Calculated properties

1. dried amorphous SiO2, with strained, exposed Si and 1.4 free OH per nm², C atom (in CH3; bonded to 3 H, and to Si of the surface) of reacted HfCp2Me2 (split into C11H13Hf (on O) and CH3 (on Si)), coverage 0.69 per nm²: r2SCAN ΔSCF on r2SCAN+rVV10 geometries (remark: not checked against measurements; one small patch, and a learned potential made the glass; the surface is metastable, as it has a lower form; other products may be lower) core-level C 1s binding-energy shift (relative to C bonded to 3 H and Hf in gaseous HfCp2Me2) 1.56 eV, initial-state part of the C 1s shift (relative to C bonded to 3 H and Hf in gaseous HfCp2Me2) 1.57 eV, final-state (screening) part of the C 1s shift (relative to C bonded to 3 H and Hf in gaseous HfCp2Me2) -0.01 eV
2. the gas-phase dissociative electron attachment e⁻ + BH2(OEt) → BH(OEt) + H⁻: CCSD(T)//ωB97X-D3(BJ) (remark: not checked against measurements) 0 K thermochemical threshold energy 3.71 eV
3. a-InGaZnO4, O atom (bonded to 2 In and 1 Zn; 3.91 Å from the defect) at interstitial H (charge -1; as a hydroxyl; nearest metals Zn at 2.4 Å, Ga at 2.7 Å, In at 2.8 Å, In at 2.9 Å and Zn at 3.3 Å): LAK on r2SCAN geometries (remark: such values missed their lab check; a learned potential made the glass; metals trap two of the electrons, and in HSE06 such forms are almost never as stable as charge +1; includes a lasting rearrangement of the glass) nuclear quadrupole coupling constant C_Q of ¹⁷O 4.71 MHz
4. Cu in Fm-3m, cubic, substitutional Ru-F pair (both on Cu sites), 108-site supercell, 4.05 Å apart, on lattice sites 3.57 Å apart, sharing no host neighbours: RPBE on rescaled r2SCAN geometries (remark: the same calculation in r2SCAN missed its lab check on indium's pairs in Cu and Ag) pair binding energy (positive when binding is favorable) 0.005 eV